First-principles data

LAK on r2SCAN geometries gives an O atom (bonded to 3 Ga; 2.83 Å from the defect) at an O vacancy holding one H (charge -1; as H on metal; the missing O was bonded to 1 In and 2 Ga; nearest metals Ga at 1.7 Å, Ga at 2.1 Å, Ga at 2.5 Å, In at 3.2 Å and In at 3.4 Å) in amorphous phase of In-Ga-Zn-O with 1:2:1 cation stoichiometry (remark: such values missed their lab check; a learned potential made the glass; metals trap two of the electrons, and in HSE06 such forms are almost never as stable as charge +1; includes a lasting rearrangement of the glass; the sign means little, as η is near 1) a ¹⁷O NMR quadrupolar coupling parameter C_Q of -2.91 MHz.
r2SCAN predicts that an O atom (bonded to 2 In and 2 Zn; 2.51 Å from the defect) at interstitial H (charge -1; as a hydroxyl; nearest metals Zn at 2.5 Å, Zn at 2.6 Å, Zn at 2.6 Å, In at 2.7 Å and In at 2.8 Å) in amorphous In-Zn oxide (In:Zn = 2:1) (remark: such values missed their lab check; a learned potential made the glass; it may ionize in a larger cell; metals trap two of the electrons, and in HSE06 such forms are almost never as stable as charge +1) has a ¹⁷O NMR quadrupolar coupling parameter C_Q of -2.12 MHz and an asymmetry parameter η of the electric field gradient tensor of 0.27.